GGA-PBE run on Ca2AlTaO6 [P4/mmm] finished: hole effective mass (harmonic mean over directions) = 1.206 mₑ
GGA-PBE run on Sc5In2N7 [No. 139], +2% biaxial strain in the (110) plane (remark: doubtful: the gap is so narrow that the bands may be inverted) finished: hole effective mass (harmonic mean over directions) = 0.389 mₑ
PBE+rVV10L run on Pb3ZrHf2O9 [No. 35] finished: hole effective mass (harmonic mean over directions) = 0.614 mₑ
DFT-LDA run on H2SeO4 [No. 19], +0.5% uniaxial strain along [010] (remark: doubtful) finished: hole effective mass (harmonic mean over directions) = 4.386 mₑ
TPSS run on Li6O2ClBr [No. 123] (remark: doubtful) finished: hole effective mass (harmonic mean over directions) = 1.160 mₑ
PW91 run on PdZnPb2O6 [R3] finished: hole effective mass (harmonic mean over directions) = 1.483 mₑ
DFT-LDA run on HfZrSe4, sheet, +3% uniaxial strain along a shortest lattice vector finished: hole effective mass (harmonic mean over directions) = 0.152 mₑ
WC run on GaBP2 [R3m], +1.6% biaxial strain in the (0001) plane finished: hole effective mass (harmonic mean over directions) = 0.247 mₑ